| Formula | Space group | System | Theory | Remark | Result | observed |
|---|---|---|---|---|---|---|
| Hf3IrSi3 | C2/m | - | r2SCAN | - | formation energy per atom -0.94 eV/atom | - |
| Ta5CuBiAg5Cs12Te24(012) surface | #22 | - | r2SCAN+rVV10 | - | γ_surf 0.22 J/m² | - |
| PaTh3C4(101) surface | #12 | - | r2SCAN+rVV10 | - | γ_surf 1.18 J/m² | - |
| Mo4ErK5O16 | #15 | - | r2SCAN | 4f levels left out | calculated minimum direct band gap 4.37 eV | - |
| In26MoLiP26(10-14) surface | #160 | - | r2SCAN+rVV10 | may be polar | γ_surf 0.78 J/m² | - |
| quadruple perovskite V4Cu3CaO12 | - | - | r2SCAN | - | modulus of rigidity (G) 124 GPa; elastic modulus (E) 317 GPa | - |
| P2Te3O14 | R-3m | - | r2SCAN+D4 | - | modulus of rigidity (G) 39 GPa; elastic modulus (E) 92 GPa | - |
| K4SiSe2S2 | P21212 | (110) surface | r2SCAN+rVV10 | - | γ_surf 0.29 J/m² | - |
| Mn15VNb15Si | #160 | - | r2SCAN | - | volume per atom 14.1 Å^3/atom | - |
| SnMgAgKO4 | #11 | - | r2SCAN | - | volume per atom 13.4 Å^3/atom | - |
| Co4WZr(210) surface | #216 | - | r2SCAN | - | electron work function 4.14 eV | - |
| NaBaGeTaO6(100) surface | #216 | - | r2SCAN | may be polar | γ_surf 1.16 J/m² | - |
| AlMg2NaB4 | #194 | - | r2SCAN | - | modulus of rigidity (G) 53 GPa; elastic modulus (E) 133 GPa | - |
| Al4La2O9(201) surface | #55 | - | r2SCAN | - | γ_surf 1.17 J/m² | - |
| Y2Ca3Te6 | #12 | - | HSE06 | - | calculated minimum direct band gap 2.11 eV; calculated Eg^SOC 1.40 eV | - |
| TiLi5N3 | #44 | - | r2SCANh | - | formation energy per atom -1.00 eV/atom | - |
| Pt3Ru2V4 | #139 | - | r2SCAN | - | K0 241 GPa | - |
| Cu8MgSc3 | #156 | - | r2SCAN | - | volume per atom 14.5 Å^3/atom | - |
| orthorhombic CaSiN2 | - | - | r2SCAN+rVV10 | - | mass per unit volume 3.35 g/cm3; energy relative to the most stable decomposition products 13 meV atom⁻¹; cohesive energy Ec 5.65 eV/atom | - |
| VTiO4 | #20 | - | HSE06 | - | volume per atom 11.1 Å^3/atom | - |
| ordered BaHf0.5Zr0.5Pd2 | #123 | - | r2SCAN | - | K0 74 GPa | - |
| BiAgNb6(100) surface | #200 | - | r2SCAN | - | adsorption energy of the undissociated H2O molecule with the r²SCAN meta-GGA -0.84 eV | - |
| Al4Ba5Ge2O7 | #163 | - | HSE06 | - | calculated bandgap energy 0.79 eV | - |
| wurtz-stannite HgCu2SiS4 | - | - | r2SCAN | - | mass per unit volume 5.23 g/cm3; energy relative to the most stable decomposition products -2 meV atom⁻¹; cohesive energy Ec 3.59 eV/atom | density 5.2271 g/cm³ (orthorhombic, X-ray density) |
| Sr3MgGe5O14 | P321 | - | r2SCAN | - | net spin moment 0.00 μB/atom | - |
| Hf2PtSr3O9 | #14 | - | r2SCAN | - | net spin moment 0.00 μB/atom | - |
| Pa3O(121) surface | #71 | - | r2SCAN | - | electron work function 3.25 eV | - |
| Ta2Hf2Y3LaN10 | #6 | - | r2SCAN | - | formation energy per atom -1.72 eV/atom | - |
| VTi2KSb5 | #65 | - | r2SCAN+rVV10 | - | volume per atom 26.8 Å^3/atom | - |
| Ca4Be3SeO4F12 | #81 | - | r2SCAN+rVV10 | - | mass per unit volume 3.48 g/cm3; energy relative to the most stable decomposition products 9 meV atom⁻¹; cohesive energy Ec 5.30 eV/atom | - |
| KMn2P3O12 | #167 | element: O | r2SCAN+U | - | O vacancy formation energy E_vac at the surface -0.31 eV | - |
| ordered KHg0.5Cd0.5F3(110) surface | #14 | - | r2SCAN+rVV10 | - | γ_surf 0.52 J/m² | - |